Computed values

| formula | system | theory | remark | result |
|---|---|---|---|---|
| regular Si-O bond adjacent to the SiO$_2$/Si(001) interface | 0.7 Å into the amorphous SiO2 from interface 1, total charge 0, reaction: among the atoms of Si-O + HCl, a step that breaks Cl-H and forms Si-Cl and O-H | r2SCAN+rVV10 | one path at one site in one model; not checked against measurements | initial-state energy on the reaction path, measured from the bare neutral site and isolated HCl -0.44 eV; final-state energy, E$_{FS}$, with the bare neutral site and HCl in the gas phase as the energy zero 1.01 eV |
| near-interface V_O, SiO$_2$ on Si-strained Si$_{0.75}$Ge$_{0.25}$(001) | 5.7 Å into the amorphous SiO2 from interface 1, total charge 0, reaction: Si-Si + HCl → Si-Cl + H-Si | r2SCAN+rVV10 | one path at one site in one model; an end point may not be fully relaxed; may include a change elsewhere in the stack; the reactants have a lower arrangement; not checked against measurements | initial-state energy on the reaction path, measured from the bare neutral site and isolated HCl -0.23 eV |